DFT results

| Compound | Space group | Case | Theory | Remark | Result |
|---|---|---|---|---|---|
| tetragonal PtPd5As | P4/mmm, #123 | - | LDA | - | electronic DOS in a window of about ±0.2 eV centered on the Fermi energy 0.726 states/eV per atom |
| Al4P2AsSb | Pmm2 | - | r2SCAN | - | cell volume per atom 23.1 Å^3/atom |
| monoclinic Zr2TaCN | C2, #5 | in the Zr2VCN lattice | r2SCAN+SOC | - | electronic DOS in a window of about ±0.2 eV centered on the Fermi energy 0.311 states/eV per atom |
| tetragonal ScTiNbAu | P4mm, #99 | - | HSE06 | doubtful | mean Fermi speed 3.874 10⁵ m/s |
| rhombohedral CrAlH6 | R-3, #148 | - | PBEsol+SOC | - | largest local magnetic moment (spin contribution) 2.972 μ_B; maximum absolute local orbital moment 0.018 μ_B |
| cubic MgZrRu4 | F-43m, #216 | ε_biax = +3% in the (001) plane | PET-OMAD-S (machine-learned potential) | - | strain energy per atom 11.08 meV atom⁻¹; ⟨σ_∥⟩ (tension positive) 5.076 GPa |
| CsClF6 | R-3m | -2% uniaxial strain along [11-20] | r2SCAN | - | crystal density 3.293 g/cm^3; ⟨d_NN⟩ 1.973 angstrom; d_min(Cl–first shell) 1.794 angstrom; longest center-to-vertex distance in the Cl coordination polyhedron 1.800 angstrom |
| NiAs-type SnCu | - | - | TM | - | enthalpy of formation -0.09 eV per atom |